compound; space group; system; theory; result
wurtzite ZnO; P63mc, No. 186; Va(Zn)–F(O), charge +1, spin 1, about Cs symmetry, nucleus: Zn with 4 O at 1.94 to 2.00 Å, 2.0 Å from the atom with the most spin, mean of 2 alike; r²SCAN on HSE06 geometries; "quadrupole coupling eQVzz/h of ⁶⁷Zn 13.0 MHz; net spin on the atom (in its Voronoi cell) 0.011 electrons"
InGaZnO4; P2/m, No. 10; Va(O)–Va(Ga), Ga and Zn ordered in rows, charge 0, spin 1/2, on the O site with 2 Ga and 2 Zn at a mean 1.99 Å, about C1 symmetry, nucleus: Zn with 4 O at 1.96 to 1.99 Å, 1.99 Å from the atom with the most spin; HSE06; "quadrupole coupling eQVzz/h of ⁶⁷Zn 10.3 MHz; field-gradient asymmetry η 0.81; net spin on the atom (in its Voronoi cell) 0.002 electrons; net s spin on the atom (in its PAW sphere) -0.004 electrons; net p spin on the atom (in its PAW sphere) -0.006 electrons; net d spin on the atom (in its PAW sphere) 0.011 electrons"